- HCHO adsorbed on Mo(110) precovered with 1.7 C6H6 per nm², 1.75 nm² cell: rev-vdW-DF2 d(C_ads–Mo_surf), shortest 2.28 Å, d(H_ads–Mo_surf), shortest 2.08 Å, d(O_ads–Mo_surf), shortest 2.11 Å, length of the longest C-H bond within the adsorbed species 1.15 Å, length of the C–O bond in the adsorbed state 1.44 Å